compound & space group & system & theory & remark & result \\
\hline
Pb7Se6Te & R-3m & neutral Se-on-Pb antisite (site 3 of 4), 42-atom cell & HSE06 & - & calculated widest gap in the density of states around E$_F$ 0.456 eV; calculated occupied-unoccupied gap 0.456 eV; total spin magnetic moment of the cell 2 μ_B; maximum local spin moment 0.636 μ_B \\
Cd$_3$Zn$_2$S$_3$Se$_2$ & Imm2 & (100)-oriented surface, film thickness 4.0 Å & LDA & doubtful: it includes the strain energy of another functional's geometry & surface formation energy 0.4 J m⁻² \\